DFT results

Calculations on an In atom (bonded to 5 O; to 6 O without the defect; 3.35 Å from the defect) at interstitial H (charge +1; as a hydroxyl; nearest metals Ga at 2.5 Å, Zn at 2.5 Å, In at 3.0 Å, Ga at 3.4 Å and In at 3.4 Å) in amorphous In-Ga-Zn oxide (In:Ga:Zn = 1:4:1) with r²SCAN (remark: such values missed their lab check, which had only other elements; a learned potential made the glass) yield a ¹¹⁵In quadrupolar coupling constant C_Q of 341 MHz and an EFG asymmetry parameter η of 0.62. Calculations on an In atom (bonded to 5 O; 3.05 Å from the defect) at interstitial H (charge +1; as a hydroxyl; nearest metals In at 2.7 Å, In at 2.7 Å, In at 2.8 Å, In at 3.1 Å and In at 3.3 Å) in amorphous In2O3 with r²SCAN (remark: such values missed their lab check, which had only other elements; a learned potential made the glass; includes a lasting rearrangement of the glass) yield a ¹¹⁵In quadrupolar coupling constant C_Q of -194 MHz and an EFG asymmetry parameter η of 0.78. With LAK on r2SCAN geometries, we obtain for an In atom (bonded to 5 O; 2.79 Å from the defect) at interstitial H (charge -1; as H on metal; nearest metals In at 1.9 Å, In at 2.1 Å, In at 2.8 Å, In at 2.8 Å and Zn at 2.9 Å) in amorphous InGaZnO4 of low density (4.75 g/cm³) (remark: such values missed their lab check, which had only other elements; a learned potential made the glass; the structure isn't a minimum in HSE06; usually not the lowest form at this charge; the sign means little, as η is near 1) a ¹¹⁵In quadrupolar coupling constant C_Q of -142 MHz. Calculations on an In atom (bonded to 6 O; 3.43 Å from the defect) at an O vacancy (charge +2; the missing O was bonded to 3 In; nearest metals In at 1.9 Å, In at 2.1 Å, In at 2.6 Å, Zn at 2.9 Å and Zn at 3.3 Å) in amorphous indium-zinc oxide (1:1 In:Zn) with LAK on r2SCAN geometries (remark: such values missed their lab check, which had only other elements; a learned potential made the glass) yield a ¹¹⁵In quadrupolar coupling constant C_Q of 191 MHz. Calculations on an In atom (bonded to 5 O at 1.97 to 2.26 Å) in non-crystalline In–Ga–Zn oxide with [In]:[Ga]:[Zn] = 1:1:4 (defect-free, quenched sample 1) with HSE06 on r2SCAN geometries (remark: such values missed their lab check, which had only other elements; a learned potential made the glass) yield a ¹¹⁵In quadrupolar coupling constant C_Q of -279 MHz. With r²SCAN, we obtain for an In atom (bonded to 5 O at 2.06 to 2.54 Å) in amorphous indium-zinc oxide (1:5 In:Zn) (defect-free, quenched sample 2) (remark: such values missed their lab check, which had only other elements; a learned potential made the glass) a ¹¹⁵In quadrupolar coupling constant C_Q of 116 MHz and an EFG asymmetry parameter η of 0.78. Calculations on an In atom (bonded to 6 O at 2.05 to 2.49 Å) in amorphous In-Ga-Zn oxide (In:Ga:Zn = 2:1:1) (defect-free, quenched sample 2) with LAK on r2SCAN geometries (remark: such values missed their lab check, which had only other elements; a learned potential made the glass) yield a ¹¹⁵In quadrupolar coupling constant C_Q of -111 MHz. Calculations on an In atom (bonded to 5 O at 2.07 to 2.27 Å) in non-crystalline In–Ga–Zn oxide with [In]:[Ga]:[Zn] = 4:1:1 (defect-free, quenched sample 1) with LAK on r2SCAN geometries (remark: such values missed their lab check, which had only other elements; a learned potential made the glass) yield a ¹¹⁵In quadrupolar coupling constant C_Q of 226 MHz. With LAK on r2SCAN geometries, we obtain for an In atom (bonded to 5 O; 2.78 Å from the defect) at interstitial H (charge -1; as H on metal; nearest metals In at 1.8 Å, Zn at 2.3 Å, In at 2.8 Å, Zn at 3.0 Å and Zn at 3.1 Å) in non-crystalline In–Ga–Zn oxide with [In]:[Ga]:[Zn] = 4:2:3 (remark: such values missed their lab check, which had only other elements; a learned potential made the glass; usually not the lowest form at this charge) a ¹¹⁵In quadrupolar coupling constant C_Q of 119 MHz. With HSE06 on r2SCAN geometries, we obtain for an In atom (bonded to 4 O; 3.50 Å from the defect) at interstitial H (charge +1; as a hydroxyl; nearest metals Ga at 2.7 Å, In at 2.8 Å, In at 2.8 Å, In at 2.8 Å and Zn at 2.9 Å) in non-crystalline In–Ga–Zn oxide with [In]:[Ga]:[Zn] = 3:1:2 (remark: such values missed their lab check, which had only other elements; a learned potential made the glass; includes a lasting rearrangement of the glass) a ¹¹⁵In quadrupolar coupling constant C_Q of 196 MHz. Calculations on an In atom (bonded to 5 O; 2.96 Å from the defect) at an O vacancy holding one H (charge -1; as H on metal; the missing O was bonded to 2 Ga and 1 Zn; nearest metals In at 1.8 Å, Zn at 2.1 Å, Ga at 2.7 Å, In at 3.0 Å and Ga at 3.1 Å) in non-crystalline In–Ga–Zn oxide with [In]:[Ga]:[Zn] = 1:1:2 with r²SCAN (remark: such values missed their lab check, which had only other elements; a learned potential made the glass; it may ionize in a larger cell; metals trap two of the electrons, and in HSE06 such forms are almost never as stable as charge +1; the sign means little, as η is near 1) yield a ¹¹⁵In quadrupolar coupling constant C_Q of -234 MHz and an EFG asymmetry parameter η of 0.91. Calculations on an In atom (bonded to 5 O; to 6 O without the defect; 2.41 Å from the defect) at an O vacancy holding one H (charge -1; as H on metal; the missing O was bonded to 2 In and 2 Ga; nearest metals Ga at 2.0 Å, In at 2.2 Å, In at 2.4 Å, Ga at 2.5 Å and Ga at 3.3 Å) in amorphous In-Ga oxide (In:Ga = 3:1) with r²SCAN (remark: such values missed their lab check, which had only other elements; a learned potential made the glass; it may ionize in a larger cell; metals trap two of the electrons, and in HSE06 such forms are almost never as stable as charge +1; includes a lasting rearrangement of the glass) yield a ¹¹⁵In quadrupolar coupling constant C_Q of 332 MHz and an EFG asymmetry parameter η of 0.85. With r2SCAN with semicore states, we obtain for an In atom (bonded to 5 O at 2.06 to 2.53 Å) in non-crystalline In–Ga–Zn oxide with [In]:[Ga]:[Zn] = 1:2:1 (defect-free, quenched sample 2) (remark: such values missed their lab check, which had only other elements; a learned potential made the glass) a ¹¹⁵In quadrupolar coupling constant C_Q of -231 MHz. With r²SCAN, we obtain for an In atom (bonded to 6 O at 2.09 to 2.43 Å) in amorphous indium-gallium oxide (1:1 In:Ga) (defect-free, quenched sample 4) (remark: such values missed their lab check, which had only other elements; a learned potential made the glass) a ¹¹⁵In quadrupolar coupling constant C_Q of -162 MHz and an EFG asymmetry parameter η of 0.67. Calculations on an In atom (bonded to 5 O; 2.63 Å from the defect) at interstitial H (charge -1; as a hydroxyl; nearest metals In at 2.6 Å, In at 2.6 Å, In at 2.6 Å, In at 2.7 Å and In at 3.4 Å) in non-crystalline In–Ga–Zn oxide with [In]:[Ga]:[Zn] = 10:1:1 with r²SCAN (remark: such values missed their lab check, which had only other elements; a learned potential made the glass; it may ionize in a larger cell; metals trap two of the electrons, and in HSE06 such forms are almost never as stable as charge +1) yield a ¹¹⁵In quadrupolar coupling constant C_Q of 150 MHz and an EFG asymmetry parameter η of 0.72. With r²SCAN, we obtain for an In atom (bonded to 6 O; 3.88 Å from the defect) at an O vacancy (charge +2; the missing O was bonded to 2 In and 1 Zn; nearest metals Zn at 2.2 Å, In at 2.3 Å, In at 2.7 Å, Zn at 3.2 Å and In at 3.3 Å) in non-crystalline In–Ga–Zn oxide with [In]:[Ga]:[Zn] = 5:1:3 (remark: such values missed their lab check, which had only other elements; a learned potential made the glass) a ¹¹⁵In quadrupolar coupling constant C_Q of 222 MHz and an EFG asymmetry parameter η of 0.56.